Crystal & Case & Theory & Remark & Distance from the Ba atom to its nearest neighbour, S (charge 0) [Å] & Displacement of the Ba atom from the lattice site (charge 0) [Å] & Distance from the Ba atom to its nearest neighbour, S (charge -1) [Å] & Displacement of the Ba atom from the lattice site (charge -1) [Å] & Distance from the Ba atom to its nearest neighbour, S (charge -3) [Å] & Displacement of the Ba atom from the lattice site (charge -3) [Å] \\
\hline
2H-molybdenum(IV) sulfide & $\mathrm{Ba_{Mo}}$ center & r²SCAN+rVV10 & this charge state isn't settled & 2.65 & 0.87 & 2.66 & 0.71 & 2.76 & 0.06 \\